Simulation summary

r2SCAN gives La2BiTe [I41/amd] a lattice constant a of 6.578 angstrom and a c of 13.16 angstrom.
r2SCAN gives an In dopant on a Ge site (In_{Ge}) (site 3 of 10) in Ge₁₀Si₅C [Pm] (1 out of 20) a substitution energy E_sub of 0.71 eV.
HSE06 predicts that Co₈Fe₅RuNi₂ [Fmm2] has an electronic density of states near the Fermi level (within about 0.4 eV) of 0.334 states/eV per atom, a spin polarisation near the Fermi level of -37.78 % and a maximum spin magnetic moment on a single atom of 3.214 μ_B.
r2SCAN gives a Ru dopant on a Co site (Ru_{Co}) (next to 8 Co and 4 Fe) in FeCo₂Ni₂ [I4mm] (1 out of 18) an electronic density of states near the Fermi level (within about 0.4 eV) of 0.861 states/eV per atom, a spin polarisation near the Fermi level of -64.86 %, a net spin magnetization integrated over the cell of 69.78 μ_B and a maximum spin magnetic moment on a single atom of 2.949 μ_B.
vdW-DF-C09 gives a sheet of CrSb₃S₈ [R3̄m] (2L) a workfunction of 5.61 eV.
SOGGA predicts that a neutral vacancy on the Sr sublattice (V_{Sr}) in Sr₂Mg₆Zn₃ [P31m] (periodic cell with 33 atoms) has an electronic density of states near the Fermi level (within about 0.4 eV) of 0.610 states/eV per atom.
PET-OMAD-S (machine-learned potential) gives Y₅RhPd₄ [P4/mmm] a V/N of 20.5 A^3/atom.
HSE06 gives a neutral vacancy on the Ga sublattice (V_{Ga}) in BiGaO₃ [Pnma] (pure-element reservoirs, 40-atom supercell) (remark: doubtful: it includes the strain energy of another functional's geometry) a formation energy E_f of 6.53 eV.